First-principles data

Within PBEsol against the same mixture, LaCo3Ni2 (P6/mmm) (compare: mixture) is found to have a PBEsol energy relative to the mixture of competing phases of 79 meV atom⁻¹. sanmartinite (zinc tungsten oxide) was studied in G0W0 with spin-orbit coupling, where its theoretical energy band gap equals 4.5 eV. Within r2SCAN+D4, Zn2TeCl2 (P212121) is found to have an average volume per atom of 26 A^3/atom. Within HSE06+D3, MgBi2S4 (R-3m) is found to have an average volume per atom of 23 A^3/atom. SnMn3Se5 (C2221) was studied in r2SCAN+rVV10, where its calculated density equals 5.70 g cm⁻³, its E_compound − E_competing phases equals 58 meV atom⁻¹, its cohesive energy per atom equals 3.75 eV per atom and its Fermi-level density of states equals 0.11 per eV per atom. Ni2Rb2Cs5F11 (I4mm) was studied in r2SCAN meta-GGA, where its highest magnetic moment on any atom equals 1.69 Bohr magnetons, its spontaneous magnetization equals 0.00 T and its FM stabilisation energy against the most favourable competing order equals -75 meV per magnetic atom. Within r2SCAN meta-GGA, Hg2Hf (I4/mmm) is found to have a net magnetic moment μ of 0.0 μB/atom. Li2B4O7 (I41cd) was studied in r2SCAN meta-GGA, where its net magnetic moment μ equals 0.0 μB/atom. Within GGA-PBE, Er2RhGe2 (C2/m) is found to have a ΔEf of -0.9 eV per atom. Within r2SCAN meta-GGA, U5CS3 (P63/mcm) is found to have a theoretical energy band gap of 0.0 eV. Be6CN3 (R-3m) was studied in r2SCAN meta-GGA, where its net magnetic moment μ equals 0.0 μB/atom. MnCaAs2 (P4/nmm) was studied in r2SCAN meta-GGA, where its ΔEf equals -0.9 eV per atom.